First-principles data

Within r2SCAN+rVV10, amorphous H48B22N22C8 at 2.335 g/cm³ (remark: a learned potential made the glass) is found to have a modulus of elasticity of 260 GPa, a ⟨CN⟩ of 3.79, an average bond distance of 1.524 Å, a formation energy per atom (E_form) of -0.289 eV atom⁻¹ and a calculated pressure of 30 GPa.
Ga–Ge–Si–Se glass (11 at.% Ga, 25 at.% Ge, 20 at.% Si and 44 at.% Se) was studied in r2SCAN with HSE06's shift (remark: a learned potential made the glass; this method failed a lab check: Tauc gap, between like materials), where its theoretical Tauc-plot optical bandgap equals 1.24 eV.
Within r2SCAN+rVV10, SiSrAlON glass (33.3 at.% Si, 5.1 at.% Sr, 4.3 at.% Al, 16.1 at.% O and 41.3 at.% N) (remark: a learned potential made the glass) is found to have a density of 3.029 g/cm^3, a modulus of elasticity of 152 GPa, an average coordination number of the cations of 4.29, an average bond distance of 1.917 Å and a formation energy per atom (E_form) of -1.63 eV atom⁻¹.
aluminum yttrium silicon oxide glass (Y/(Al+Y+Si) = 0.36, Si/(Al+Y+Si) = 0.08) was studied in HSE06 (remark: a learned potential made the glass), where its theoretical gap with tail states equals 5.29 eV.
Within r2SCAN+rVV10, Zn-In-Ga-O glass (cation ratio Zn:In:Ga = 65:25:10) (remark: a learned potential made the glass) is found to have a density of 5.945 g/cm^3, a modulus of elasticity of 104 GPa, an average coordination number of the cations of 4.53, an average bond distance of 2.031 Å and a formation energy per atom (E_form) of -1.65 eV atom⁻¹.
Within r2SCAN with HSE06's shift, tantalum bismuth titanium oxide glass (Bi/(Ta+Bi+Ti) = 0.31, Ti/(Ta+Bi+Ti) = 0.14) (remark: a learned potential made the glass) is found to have a theoretical Tauc-plot optical bandgap of 4.19 eV and a refractive index n at λ = 633 nm of 2.213.
Fe–Co–Hf–Al glass (58 at.% Fe, 18 at.% Co, 17 at.% Hf and 7 at.% Al) was studied in r2SCAN (remark: a learned potential made the glass), where its density equals 9.261 g/cm^3, its ⟨CN⟩ equals 12.6, its average bond distance equals 2.679 Å and its formation energy per atom (E_form) equals -0.0310 eV atom⁻¹.
Within r2SCAN+rVV10, hafnium aluminum oxide glass (Al/(Hf+Al) = 0.21) (remark: a learned potential made the glass) is found to have a density of 8.353 g/cm^3, a modulus of elasticity of 150 GPa, an average coordination number of the cations of 6.02, an average bond distance of 2.061 Å and a formation energy per atom (E_form) of -3.62 eV atom⁻¹.